DFT results

| crystal | space group | theory | result |
|---|---|---|---|
| Y4PtAg3 intermetallic | P4/mmm, tetragonal | DFT-r2SCAN | average atomic basin volume of yttrium from Bader analysis 16.4 Å3; average atomic basin volume of platinum from Bader analysis 30.1 Å3; average atomic basin volume of silver from Bader analysis 29.7 Å3 |
| Sc5Ir6Al | Immm | DFT-r2SCAN | average atomic basin volume of scandium from Bader analysis 9.2 Å3; average atomic basin volume of iridium from Bader analysis 23.4 Å3; average atomic basin volume of aluminum from Bader analysis 5.8 Å3 |
| Hf2Bi intermetallic | C2/m, monoclinic | DFT-r2SCAN | average atomic basin volume of hafnium from Bader analysis 20.0 Å3; average atomic basin volume of bismuth from Bader analysis 30.5 Å3 |
| MnCu4Zn intermetallic | C2/m, monoclinic | DFT-r2SCAN | average atomic basin volume of manganese from Bader analysis 11.4 Å3; average atomic basin volume of copper from Bader analysis 12.6 Å3; average atomic basin volume of zinc from Bader analysis 12.2 Å3 |
| Rb5CoO2Se | P4/mmm, tetragonal | r2SCAN+rVV10 | average atomic basin volume of rubidium from Bader analysis 29.4 Å3; average atomic basin volume of cobalt from Bader analysis 32.4 Å3; average atomic basin volume of oxygen from Bader analysis 16.8 Å3; average atomic basin volume of selenium from Bader analysis 53.0 Å3 |
| yttrium iridium boride (Y2IrB10) | Pbam, orthorhombic | DFT-r2SCAN | average atomic basin volume of yttrium from Bader analysis 14.1 Å3; average atomic basin volume of iridium from Bader analysis 18.4 Å3; average atomic basin volume of boron from Bader analysis 8.7 Å3 |
| ZrCoCuAl intermetallic | F-43m, cubic | DFT-r2SCAN | average atomic basin volume of zirconium from Bader analysis 13.4 Å3; average atomic basin volume of cobalt from Bader analysis 17.9 Å3; average atomic basin volume of copper from Bader analysis 16.8 Å3; average atomic basin volume of aluminum from Bader analysis 10.5 Å3 |
| Ba2Sc2Si2O | I4/mmm, tetragonal | r2SCAN+rVV10 | average atomic basin volume of barium from Bader analysis 29.9 Å3; average atomic basin volume of scandium from Bader analysis 11.2 Å3; average atomic basin volume of silicon from Bader analysis 37.0 Å3; average atomic basin volume of oxygen from Bader analysis 13.6 Å3 |
| ZnScInS4 | Imma | DFT-r2SCAN | average atomic basin volume of zinc from Bader analysis 13.9 Å3; average atomic basin volume of scandium from Bader analysis 10.0 Å3; average atomic basin volume of indium from Bader analysis 14.7 Å3; average atomic basin volume of sulfur from Bader analysis 27.3 Å3 |
| NbMo5 | C2/m | DFT-r2SCAN | average atomic basin volume of niobium from Bader analysis 14.2 Å3; average atomic basin volume of molybdenum from Bader analysis 16.3 Å3 |
| Hf2(PO4)2(SO4) | Cc | DFT-r2SCAN | average atomic basin volume of hafnium from Bader analysis 10.0 Å3; average atomic basin volume of phosphorus from Bader analysis 2.7 Å3; average atomic basin volume of sulfur from Bader analysis 3.4 Å3; average atomic basin volume of oxygen from Bader analysis 16.9 Å3 |
| La4RuSe2S | P2/m, monoclinic | r2SCAN+rVV10 | average atomic basin volume of lanthanum from Bader analysis 23.0 Å3; average atomic basin volume of ruthenium from Bader analysis 31.6 Å3; average atomic basin volume of selenium from Bader analysis 33.5 Å3; average atomic basin volume of sulfur from Bader analysis 28.8 Å3 |
| LaYTe6 | Amm2 | r2SCAN+rVV10 | average atomic basin volume of lanthanum from Bader analysis 22.0 Å3; average atomic basin volume of yttrium from Bader analysis 16.4 Å3; average atomic basin volume of tellurium from Bader analysis 35.1 Å3 |
| La4SiAs2Se | P2/m, monoclinic | r2SCAN+rVV10 | average atomic basin volume of lanthanum from Bader analysis 23.4 Å3; average atomic basin volume of silicon from Bader analysis 36.5 Å3; average atomic basin volume of arsenic from Bader analysis 35.4 Å3; average atomic basin volume of selenium from Bader analysis 34.1 Å3 |
| Ba8PdAu2 | C2/m | DFT-r2SCAN | average atomic basin volume of barium from Bader analysis 47.8 Å3; average atomic basin volume of palladium from Bader analysis 48.4 Å3; average atomic basin volume of gold from Bader analysis 54.5 Å3 |
| lanthanum selenide (La10Se19) | P42/n, tetragonal | r2SCAN+rVV10 | average atomic basin volume of lanthanum from Bader analysis 21.1 Å3; average atomic basin volume of selenium from Bader analysis 29.2 Å3 |
| TiRh2Au | P4/mmm | DFT-r2SCAN | average atomic basin volume of titanium from Bader analysis 9.2 Å3; average atomic basin volume of rhodium from Bader analysis 16.0 Å3; average atomic basin volume of gold from Bader analysis 17.8 Å3 |
| CaMg4Pd2 intermetallic | P42/mnm, tetragonal | DFT-r2SCAN | average atomic basin volume of calcium from Bader analysis 15.7 Å3; average atomic basin volume of magnesium from Bader analysis 8.7 Å3; average atomic basin volume of palladium from Bader analysis 48.4 Å3 |
| Ba14Rh3Ag6 intermetallic | P3m1, trigonal | DFT-r2SCAN | average atomic basin volume of barium from Bader analysis 36.4 Å3; average atomic basin volume of rhodium from Bader analysis 44.3 Å3; average atomic basin volume of silver from Bader analysis 48.9 Å3 |
| La4FeOS6 | Cm | DFT-r2SCAN | average atomic basin volume of lanthanum from Bader analysis 20.3 Å3; average atomic basin volume of iron from Bader analysis 13.1 Å3; average atomic basin volume of oxygen from Bader analysis 13.5 Å3; average atomic basin volume of sulfur from Bader analysis 27.6 Å3 |
| TiNi12Sn3 | P4/mmm | DFT-r2SCAN | average atomic basin volume of titanium from Bader analysis 8.9 Å3; average atomic basin volume of nickel from Bader analysis 11.9 Å3; average atomic basin volume of tin from Bader analysis 14.7 Å3 |
| erbium aluminum germanide (ErAlGe) | Cmcm, orthorhombic | DFT-r2SCAN | average atomic basin volume of erbium from Bader analysis 16.5 Å3; average atomic basin volume of aluminum from Bader analysis 14.7 Å3; average atomic basin volume of germanium from Bader analysis 27.8 Å3 |
| Na9AcSi4S12 | C2, monoclinic | DFT-r2SCAN | average atomic basin volume of sodium from Bader analysis 9.6 Å3; average atomic basin volume of actinium from Bader analysis 25.1 Å3; average atomic basin volume of silicon from Bader analysis 8.9 Å3; average atomic basin volume of sulfur from Bader analysis 36.1 Å3 |
| Ba2FeSe3 | Pnma | r2SCAN+rVV10 | average atomic basin volume of barium from Bader analysis 27.3 Å3; average atomic basin volume of iron from Bader analysis 14.5 Å3; average atomic basin volume of selenium from Bader analysis 35.7 Å3 |